YSr₂ in #139 was studied in HSE06 (remark: doubtful: the average over energy may be far from the value at the Fermi level itself, and can even change the other way), where its density of states N(E) averaged over approximately EF ± 0.2 eV equals 1.370 states/eV per atom.

Within LDA, GaV₄Ge in #123 (+2% biaxial strain in the (001) plane) is found to have a density of states N(E) averaged over approximately EF ± 0.2 eV of 0.811 states/eV per atom, an E_strain of 11.31 meV per atom and an average in-plane stress (σxx + σyy)/2 (tensile > 0) of 6.319 GPa.

Within WC, GaNi₂Ag in #123 is found to have a density of states N(E) averaged over approximately EF ± 0.2 eV of 0.321 states/eV per atom.

AgLuO in #129 was studied in MS2, where its density of states N(E) averaged over approximately EF ± 0.2 eV equals 0.174 states/eV per atom.